Crystal, Space group, Theory, 450 nm reflectance [%], 550 nm reflectance [%], 633 nm reflectance [%], 650 nm reflectance [%]
Ca2Ru2C3, "P2_1/c, monoclinic", r2SCAN, 44, 44, 48, 48
Mn3Pd4Ga, "I4/mmm, tetragonal", r2SCAN, 57, 55, 56, 57
LaCu2AlSn, P4/nmm, r2SCAN, 47, 46, 48, 49
Hf2Ni2Sn, "Cmmm, orthorhombic", r2SCAN, 48, 46, 44, 45
Pd5Au4Zn, "P4/mmm, tetragonal", r2SCAN, 52, 57, 62, 62
Y2ZnAl3, "Fmmm, orthorhombic", r2SCAN, 49, 45, 46, 47
Fe2IrPt, "P4/mmm, tetragonal", r2SCAN, 68, 67, 63, 64
Sr2MgCuZn2, "Ibam, orthorhombic", r2SCAN, 66, 63, 63, 63
TaNbB, "Cmcm, orthorhombic", r2SCAN, 47, 49, 50, 51
ScZr4As5, "Immm, orthorhombic", r2SCAN, 39, 37, 35, 35
FrHgAs, "P6_3/mmc, hexagonal", r2SCAN+rVV10, 39, 32, 30, 30
HoIr2Si2, "I4/mmm, tetragonal", r2SCAN, 44, 46, 52, 52
ScRh2Ga, "P4/mmm, tetragonal", r2SCAN, 53, 48, 51, 51
Pt3Cu4, "Imm2, orthorhombic", r2SCAN, 59, 64, 68, 68
YScAgIn, F-43m, r2SCAN, 40, 41, 48, 49
NbMo14Al, Cmmm, r2SCAN, 57, 59, 62, 62